[PET-OMAD-S (machine-learned potential)] LaRh2P2 (No. 139), (100)-oriented surface, 8.3-Å-thick slab: surface energy = 1.29 J/m²